DFT results

CaAg2Ga2 (P4/nmm), (100) surface, 8.6 Å film | GAM | work function φ: 3.72 eV
WCrN2 (Cm) | SOGGA | mean density of states in a window of roughly ±0.4 eV centred on EF: 0.456 states/eV per atom | maximum site-projected spin moment: 2.256 μB
MgCa5 (P-62m), V_{Ca}⁰ defect (next to 10 Ca and 2 Mg), 36 atoms/cell | DFT-r2SCAN | mean density of states in a window of roughly ±0.4 eV centred on EF: 1.030 states/eV per atom
Sn3HfS4Se4 (Cm), two-dimensional structure, 1L nanosheet | HSE06+D3 | calculated energy band gap: 1.22 eV